Computed values

Q: What does r2SCAN+rVV10 give for AsInSr (Pnma)?
A: The DOS(EF) is 0.14 per eV per atom.

Q: What does r²SCAN give for AsPdSe (P213)?
A: The L* is 72, the CIE a* is 1, the yellowness (b*) is -3 and the C*ab is 3.

Q: What does r²SCAN give for CS5Zr4 (C2/m)?
A: The formation enthalpy is -1.67 eV atom⁻¹.

Task: estimate the r2SCAN+rVV10 result for C12H21NO (P-1).
Answer: formation enthalpy -0.18 eV atom⁻¹

Q: What does r²SCAN give for PtTa2V (Ama2)?
A: The shortest Ta–V bond length is 2.51 angstrom, the smallest tantalum–tantalum separation d_min is 2.56 angstrom and the shortest Ta–Pt bond length is 2.79 angstrom.

Task: estimate the r²SCAN result for GdTcRhSi2 (I-4m2).
Answer: 4d orbital population per Rh atom (occupied states) 8.4, centroid of the occupied Rh 4d PDOS (EF = 0) -3.11 eV, 3p orbital population per Si atom (occupied states) 2.8 and centroid of the occupied Si 3p PDOS (EF = 0) -3.55 eV

Task: estimate the r²SCAN result for CoTi4Zr (C2/m).
Answer: formation enthalpy -0.06 eV atom⁻¹

Task: estimate the r2SCAN+U result for CaFe2LaO6 (P21/m).
Answer: 2p orbital population per O atom (occupied states) 5.0 and centroid of the occupied O 2p PDOS (EF = 0) -2.88 eV